Simulation summary

## the transition state of the gas-phase protolysis Co(CH2CHCH2)(CO)3 + HI → CoI(CO)3 + CH3CHCH2, singlet path
ωB97X-D3(BJ) results
magnitude of the imaginary frequency: 1029 cm-1
Co-H distance (additional bond between the two reactants): 1.88 Å
Co-H Mayer bond order (additional bond between the two reactants): 0.20
total Hirshfeld charge on the first reactant's atoms: 0.40 e

## monoclinic zirconium dioxide (P2₁/c, No. 14), Ir_Zr defect, spin magnetic moments of 1 and 0 μB in charge states -2 and -3, respectively
DD-r2SCAN results
remark: one charge is never the lowest (negative U); such values missed their lab check
vertical emission energy if radiative (electron capture at charge -2): 0.64 eV
vertical photoionization energy (electron release from charge -3): 2.50 eV

## hydroxyl-terminated wurtzite ZnO(0001) with bridging OH at a surface density of 5.6 nm⁻², Cl atom (bonded to 2 F, and to O of the surface) of intact adsorbed ClF3, adsorbed at an areal density of 0.92/nm²
r2SCAN ΔSCF on r2SCAN+rVV10 geometries results
remark: its lab check passed, but had no case like this; the slab has an unscreened polarization field; partly dissociated, with a bond stretched by over 18%; the slab's own field lowers the top's lines by roughly 0.2 eV against the substrate's; at best metastable, as a reacted form is lower; a bond of the surface opens; less sure, as electrons probably drifted into a level that the hole pulls down
core-level Cl 2p3/2 binding energy (from the vacuum level of the adsorbate-free surface, calibrated to one measured line): 206.56 eV

## a (110) superlattice of perovskite SrTiO3 and CaTiO3, 1 and 3 cation planes in turn, stress-free
PBEsol results
remark: not checked against measurements
energy relative to 0.25 perovskite SrTiO3 + 0.75 perovskite CaTiO3: 42.1 meV per formula unit

## Ti₂AlC (P6₃/mmc, No. 194), Ir_Al defect
RPBE on r2SCAN geometries results
remark: not checked against measurements
solution energy (against bulk Ir and bulk Al): 0.49 eV

## surface reaction SiH₂I₂* → SiH₂I* + I* on CoSi (100), Co/Si-terminated, carrying 1.9 Cp per nm² beforehand, slab cell with a surface area of 1.56 nm²
harmonic transition-state theory on r2SCAN+rVV10//rev-vdW-DF2 results
remark: the same calculation in rev-vdW-DF2 missed its lab check on clean surfaces' barriers; the barrier may be too high, as the path starts above the reactants' lowest state; the slab's lower magnetic state isn't used
log10 of the backward rate constant in s⁻¹ (300 °C, per site at unit coverages): 1.1
log10 of the reaction probability per collision from the gas (300 °C, if the layer doesn't block it): 0.0

## corundum (aluminum oxide), C_Al-Ca_Al associate, charge -3, C1 symmetry, local vibrational mode: the only one found about its light atoms
HSE06 at r2SCAN's lattice results
remark: its lab check passed, but had no case like this
harmonic wavenumber: 1108 cm-1

## wurtzite-type AlN with calcium substituted on 16.7% and silicon on 16.7% of the cation sites, Al₃₂Ca₈Si₈N₄₈ SQS (one configuration), (0001) film strained biaxially by -3%, homogeneous +P to -P or reverse switching through the layered hexagonal structure
HSE06 on r2SCAN+rVV10 geometries results
remark: not checked against measurements
switching barrier: 606.5 meV per formula unit

## reaction Rh(EtCp)(cod)* → Rh(EtCp)* + cod* on Rh(111) precovered with 5.7 NH per nm², 1.57 nm² cell, cod: 1,5-cyclooctadiene
r2SCAN+rVV10//rev-vdW-DF2 results
remark: the same calculation in rev-vdW-DF2 missed its lab check on clean surfaces' barriers; the barrier may be too high, as the path starts above the reactants' lowest state; the energy of spin polarization is rev-vdW-DF2's; DFT didn't follow the whole path; the slab's lower magnetic state isn't used
activation barrier from the adsorbed reactant: 2.71 eV
energy of the transition state relative to the gas-phase reactant: 1.44 eV

## vanadium-doped SiGe (F-43m) with a dopant concentration of 3.7×10²⁰ atoms/cm³ (1.56% of the germanium replaced), non-SOC calculation, ordered alloy host at its undoped r2SCAN lattice constants, periodic neutral impurity array
r2SCAN results
remark: not checked against measurements
magnetic moment per dopant: 2.3 μB
magnetic moment on V: 1.91 μB
magnetic moment on V's neighbors: -0.11 μB

## Al₂O₃ on (0001)-oriented Al₀.₂₅Ga₀.₇₅N, Al atom (bonded to 3 N at 1.80 to 1.82 Å; 2.4 Å from the defect's centre; 3.3 Å into the Al0.25Ga0.75N from the interface at the Ga face (0001) of Al0.25Ga0.75N) at an N vacancy (charge +3; 4.0 Å into the Al0.25Ga0.75N from the interface at the Ga face (0001) of Al0.25Ga0.75N) in a stack
PBEsol ΔSCF on HSE06 geometries results
remark: atoms' shifts narrowly missed their lab check; one small model of the interface; the glass has partly ordered; the frozen core made Al's shifts 12% off in test molecules
core-level Al 2p binding-energy shift (relative to the mean line inside the Al0.25Ga0.75N without the defect): 1.71 eV
initial-state part of the Al 2p shift (relative to the mean line inside the Al0.25Ga0.75N without the defect): 1.82 eV
final-state (screening) part of the Al 2p shift (relative to the mean line inside the Al0.25Ga0.75N without the defect): -0.11 eV

## MgO (Fm-3m), Cr migration by the interstitial mechanism, path: the lowest for long-range travel, charge +1
HSE06 results
remark: not checked against measurements
migration barrier: 0.37 eV
migration volume (positive if pressure raises the barrier): 0.6 Å³